ScCsSe2 in R-3m; HSE06; calculated direct gap Eg^dir: 2.93 eV; calculated energy gap including spin-orbit interaction: 2.01 eV
IrW2 in P42/mnm; r²SCAN; mass per unit volume: 20.14 g/cc; E_coh: 7.76 eV/atom; density of states at the Fermi level: 0.713 per eV per atom
SrBi2O4 in C2/m, (001) surface; r²SCAN+U; ionization energy: 5.0 eV
AgVO4 in C2/c; r²SCAN; bulk modulus B: 20 GPa
W4TaRbS10 in Amm2; r²SCAN+rVV10; calculated energy gap: 1.8 eV
BaZnBO3F in P-6; r²SCAN; bulk modulus B: 92 GPa
(13-3)-oriented Cu2SiTe3 surface in Cc; r²SCAN (remark: may be polar); γ_surf: 0.4 J m-2
cesium monoxide (Cs2O) in P-3m1, (01-13) face; r²SCAN+rVV10; γ_surf: 0.2 J m-2
WTi3Ge4Sb2Te2 in P4mm; r²SCAN; mass per unit volume: 8.20 g/cc; formation energy with respect to competing phases: 104 meV/atom; E_coh: 4.26 eV/atom; density of states at the Fermi level: 0.39 per eV per atom
(010)-oriented BaP10 surface in Cmc21; r²SCAN; ionization energy: 4.1 eV
(10-10)-oriented TaHfCN surface in P63mc; r²SCAN; γ_surf: 2.6 J m-2
Mg9Sr2K16NF35 in Imm2; r²SCAN+rVV10; E_form: -3.4 eV/atom
La4GeN3 in P21/m; r²SCAN; bulk modulus B: 93 GPa
lutetium carbodiimide (Lu2(CN2)3) in P6322; r²SCAN; E_form: -0.9 eV/atom
Hf4Sc3N8 in R-3m, nonmagnetic calculation; r²SCAN+rVV10; V/N: 12 Å3/atom
Si9O2N6 in P21, V_N^0; r²SCAN; total magnetic moment difference (cell with one vacancy minus perfect cell): 1 μ_B
La4O4TeSe in P-3m1; r²SCAN; net spin moment: 0.0 μ_B/atom
Ca27Po2S25 in Immm; r²SCAN; E_form: -2.4 eV/atom
VP2O7 in P21; r²SCAN+U (remark: the magnetic order is undecided); net spin moment: 0.1 μ_B/atom
boron monoselenide (BSe) in C2/m; r²SCAN+rVV10; E_form: -0.2 eV/atom
A15 Ta3Si in Pm-3n; r²SCAN; mass per unit volume: 14.31 g/cc; E_coh: 7.44 eV/atom; density of states at the Fermi level: 1.152 per eV per atom; vs measured: Ta3Si (PTi3 type, P42/n): density 14.11 g/cm³
CeLaO2 in C2/m; r²SCAN; mass per unit volume: 6.55 g/cc; E_coh: 6.37 eV/atom; density of states at the Fermi level: 0.765 per eV per atom
(210)-oriented GaRhCoSc surface in F-43m; r²SCAN; γ_surf: 1.9 J m-2
Mn17O32As6 in P-1; r²SCAN+U; bulk modulus B: 125 GPa
Cu3RhH in C2/m; r²SCAN; bulk modulus B: 177 GPa
(100)-oriented Rh2CdS4 surface in Fd-3m; r²SCAN; γ_surf: 1.0 J m-2
antiperovskite PbLa3C; r²SCAN+rVV10; bulk modulus B: 66 GPa
(112)-oriented Cu2YLaO2Se2 surface in Pmma, slab: large; the study of adsorption in HSE06 (starting from r²SCAN's structures); HSE06 adsorption energy of CO: -0.47 eV
ScAlO3 perovskite in Pnma; r²SCAN0; εs: 17
ScCu3S3 in P-31m; r²SCAN; mass per unit volume: 4.87 g/cc; formation energy with respect to competing phases: 13 meV/atom; E_coh: 4.44 eV/atom
(110)-oriented TaIn3Te4 surface in I-43m; r²SCAN; γ_surf: 0.1 J m-2
Si2As2H7 in P-1; r²SCAN; mass per unit volume: 1.97 g/cc; formation energy with respect to competing phases: 69 meV/atom; E_coh: 2.83 eV/atom